{"compound": "HoOBr (holmium oxide bromide)", "space_group": "#129", "system": "orbitals: Br Ho O", "method": "r²SCAN+rVV10", "remark": "4f moments left out", "net moment of a free layer [μB per nm²]": 0}
{"compound": "Tb₂SI₂", "space_group": "#166", "method": "rev-vdW-DF2", "remark": "4f moments left out", "net moment of a free layer [μB per nm²]": 0}